Compound  Symmetry  Method  Result
lead zirconate titanate 50/50  I4mm  r2SCAN meta-GGA  slope of the VB edge energy vs. temperature at T = 300 K in a fixed cell 0.34 meV/K; zero-point renormalization of the valence band maximum at fixed lattice parameters 134 meV; VBM renormalization at 300 K without thermal expansion 200 meV
ZnMgTe$_{2}$  I$\bar{4}$2d  r2SCAN meta-GGA  CBM shift per unit temperature at 300 K excluding lattice expansion -0.28 meV/K; conduction band edge shift due to zero-point motion in a fixed cell -29 meV; CB edge energy shift ΔE$_{c}$ at 300 K excluding lattice expansion -98 meV
Al$_{2}$SrSe$_{4}$  Cccm  r2SCAN meta-GGA  slope of the VB edge energy vs. temperature at T = 300 K in a fixed cell 0.39 meV/K; zero-point renormalization of the valence band maximum at fixed lattice parameters 80 meV; VBM renormalization at 300 K without thermal expansion 162 meV
strontium orthoborate  R$\bar{3}$c  r2SCAN meta-GGA  CBM shift per unit temperature at 300 K excluding lattice expansion -0.47 meV/K; conduction band edge shift due to zero-point motion in a fixed cell -219 meV; CB edge energy shift ΔE$_{c}$ at 300 K excluding lattice expansion -302 meV
schafarzikite-type MgSb$_{2}$O$_{4}$  -  r2SCAN meta-GGA  slope of the VB edge energy vs. temperature at T = 300 K in a fixed cell 0.24 meV/K; zero-point renormalization of the valence band maximum at fixed lattice parameters 164 meV; VBM renormalization at 300 K without thermal expansion 208 meV
GaAl4Sb5  Imm2  r2SCAN meta-GGA  CBM shift per unit temperature at 300 K excluding lattice expansion -0.18 meV/K; conduction band edge shift due to zero-point motion in a fixed cell -21 meV; CB edge energy shift ΔE$_{c}$ at 300 K excluding lattice expansion -63 meV
InAgTeSe  Cc  r2SCAN meta-GGA  CBM shift per unit temperature at 300 K excluding lattice expansion -0.06 meV/K; conduction band edge shift due to zero-point motion in a fixed cell -11 meV; CB edge energy shift ΔE$_{c}$ at 300 K excluding lattice expansion -24 meV
zircon-type ZrSiO$_{4}$  -  r2SCAN meta-GGA  slope of the VB edge energy vs. temperature at T = 300 K in a fixed cell 0.29 meV/K; zero-point renormalization of the valence band maximum at fixed lattice parameters 295 meV; VBM renormalization at 300 K without thermal expansion 336 meV